First-principles data

- monoclinic tin oxide (Sn4O7) (P2/m): r2SCAN B0 112 GPa
- CuCd2Se2I (P3m1): r2SCAN B0 46 GPa
- tetragonal magnesium mercury arsenide (Mg11HgAs8) (I4_1): r2SCAN+rVV10 B0 54 GPa
- orthorhombic barium ruthenium oxide (BaRu2O4) (Pmmn): r2SCAN B0 122 GPa